DFT-r2SCAN run on cubic Tl2UPuO6 (Fm-3m) finished: magnetic moment = 0.40 μB/atom
DFT-r2SCAN run on orthorhombic V2FeCoP2 (Pmc2_1) finished: cell volume per atom = 11.3 Å³/atom